We ran DFT-r2SCAN on O_i near the SiO2/Si-strained Si0.75Ge0.25(001) interface (1.7 Å into the Si0.75Ge0.25 from interface 1, bonded to 3 Si at charge +2, bonded to 2 Si at charge 0) (remark: one site in one model; shallow levels aren't counted) and found that its sole stable charge state within the Si0.75Ge0.25 band gap is 0.00 e.